Within GGA-PBE, LiBPbO$_{4}$ in I$\bar{4}$ is found to have a bulk modulus of 72 GPa.
Within PBE+D3(BJ), TaWSe4 in P-6m2 (+2% uniaxial strain along [11-20]) is found to have a density of states within about 0.2 eV of the Fermi level of 0.430 states/eV per atom, an energy relative to the unstrained cell of 3.833 meV/atom and a uniaxial stress, positive in tension of 3.032 GPa.
Within GGA-PBEsol, a freestanding sheet of HfS$_{3}$ (keeping the TiS$_{3}$ lattice) is found to have a mean distance to the nearest neighbour of 2.319 Å, a height between the outermost atoms of 6.012 Å and a mean distance from the Hf site to its 8 nearest neighbours of 2.562 Å.
Within GGA-PBE, CoRhAl$_{2}$ in P4/mmm (at 12 GPa) is found to have a density of states within about 0.2 eV of the Fermi level of 0.366 states/eV per atom, a spin polarisation near the Fermi level of 12.51 % and a largest spin moment on one atom of 0.153 μB.
cubic SrSnO3 in Pm-3m (at 10 GPa) was studied in MS2 (remark: doubtful), where its hole mass (harmonic mean over directions) equals 1.001 m_e.
TaSe$_{2}$ in Pa$\bar{3}$ was studied in r²SCAN+rVV10, where its density of states within about 0.4 eV of the Fermi level equals 0.929 states/eV per atom, its shear modulus (Hill average) equals 41.90 GPa, its Young's modulus (Hill average) equals 112.4 GPa, its energy relative to the trigonal prismatic (2H) structure equals 468.8 meV/atom, its Poisson's ratio (Hill average) equals 0.341 and its longitudinal speed of sound in a polycrystal equals 4.443 km/s.
Within MACE-MPA-0 (machine-learned potential), Au3Cu2Ag3 in P-4m2 (+3% biaxial strain in the (001) plane) is found to have an energy relative to the unstrained cell of 6.162 meV/atom and a mean in-plane stress, positive in tension of 1.723 GPa.
Within DFT-LDA, α-SnO in P4/nmm ((001) in-plane biaxial strain of -2.25%, no out-of-plane cell relaxation) (remark: without LO-TO splitting) is found to have a highest zone-center phonon frequency of 513 cm-1.
Within HSE, GaB$_{2}$N$_{2}$P in P3m1 is found to have a calculated band gap of 1.55 eV.
Within MACE-MPA-0 (machine-learned potential), InGaAlP3 in P3m1 (on the lattice of InGaAlAs3) is found to have an elastic constant C44 of 29.09 GPa, a Poisson's ratio (Hill average) of 0.217, a longitudinal speed of sound in a polycrystal of 5.255 km/s, a transverse speed of sound in a polycrystal of 3.159 km/s and an elastic Debye temperature of 353.8 K.
ScAlO3 in R-3c was studied in PW91, where its formation energy equals -3.28 eV/atom.
Within vdW-DF-cx, TiNiP$_{2}$S$_{6}$ in C2 is found to have a volume of 19.0 Å³/atom.